Simulation summary

According to HSE06 hybrid DFT, SnCdSe$_{2}$ (Pmmn) has a calculated minimum vertical band gap of 1.106 eV.

According to OFR2, Sc$_{3}$Pd$_{2}$Ni (P4/mmm) (-3% uniaxial strain along [110]) (remark: doubtful) has an E$_{strain}$ of 5.495 meV/atom.

At the r2SCAN meta-GGA level, ordered Ni$_{2}$Ga$_{2}$Si$_{0.5}$Ge$_{0.5}$ (C2/m) shows a mean nearest-neighbour (NN) distance of germanium for a coordination number of 6 of 2.421 Å and a mean nearest-neighbour (NN) distance of silicon for a coordination number of 6 of 2.362 Å.

According to r2SCAN meta-GGA, ScAlSi (P$\bar{6}$2m) has an ab-plane electron-phonon resistivity at 300 K of 76.33 μΩ cm, a 300 K lattice-scattering resistivity along c of 45.81 μΩ cm, a λ$_{e}$-ph of 0.423 and an electron MFP at 300 K of 5.628 nm.